| compound | space group | case | theory | remark | result |
|---|---|---|---|---|---|
| tetragonal BaEu4Ca | P4/mmm | - | DFT-PBEsol | - | C13 13.12 GPa; C33 20.07 GPa; C44 15.69 GPa; maximum local spin moment 7.308 Bohr magnetons; νH 0.246; polycrystalline longitudinal sound velocity 2.242 km/s |
| tetragonal B3N2P | I-4m2 | -2.4% uniaxial strain along [110] | DFT-r2SCAN | - | mean transverse normal strain 0.453 % |
| cubic Cs2AgBiBr6 | - | +0.5% biaxial strain in the (001) plane | DFT-HSE06 | - | theoretical density 4.723 g/cm^3; average nearest-neighbor distance ⟨dNN⟩ 3.083 Å; shortest center-to-vertex distance in the Ag coordination polyhedron 2.827 Å; maximum distance from Ag to its first-shell neighbors 2.878 Å; (001) out-of-plane strain -0.457 % |
| tetragonal ScCoFeGe2 | I-4m2 | - | DFT-HSE06 | - | average DOS within approximately ±0.2 eV of the Fermi level 0.321 states/eV per atom; Hill shear modulus 75.61 GPa; E_Hill 194.7 GPa; C11 258.1 GPa; C12 98.02 GPa; C13 99.50 GPa |
| monoclinic Pt2AuCu2 | C2/m | - | PET-OMat-S (machine-learned potential) | - | Debye temperature (elastic) 225.2 K |
| orthorhombic Cu2ZnSiSe2Te2 | Fmm2 | - | DFT (LDA) | doubtful: it includes the strain energy of another functional's geometry | heat of formation -0.12 eV atom⁻¹ |
| rhombohedral CuAlSe2 | R3m | - | r2SCAN+D3(BJ) | - | heat of formation -0.63 eV atom⁻¹ |
| CsCl-type FeSi | - | +1% biaxial strain in the (001) plane | MVS | - | average DOS within approximately ±0.2 eV of the Fermi level 0.401 states/eV per atom |
| In3AlN3Sb | Pmm2 | - | DFT-HSE06 | - | computed band gap Eg 0.00 eV |
| tetragonal Pb4CdS3Se2 | I4mm | - | DFT-PBEsol | - | average volume per atom 25.7 Å3/atom |
| tetragonal SrMoO4 | - | +4.5% biaxial strain in the (100) plane | DFT-HSE06 | - | computed minimum vertical band gap 5.178 eV |
| cubic NbRh3 | Pm-3m | +3% biaxial strain in the (110) plane | PET-OMat-S (machine-learned potential) | - | E_strain 38.36 meV atom⁻¹; mean in-plane stress (negative in compression) 13.18 GPa |